Calculated properties

Task: estimate the r2SCAN ΔSCF on r2SCAN+rVV10 geometries result for a surface Si atom (bonded to 2 Si, and to O of the adsorbate; 0.3 Å above the adsorbate-free surface's top heavy atom) beside reacted MoO2Cl2 (split into ClMoO2 (on Si) and Cl (on Si)) on clean Si(111) 2×2, adatom/rest-atom reconstructed (areal coverage of 0.65 per square nanometer) (remark: its lab check passed, but had no case like this; the real surface's full reconstruction is left out; other products may be lower).
Answer: initial-state contribution to the Si 2p3/2 core-level shift relative to the substrate peak 0.76 eV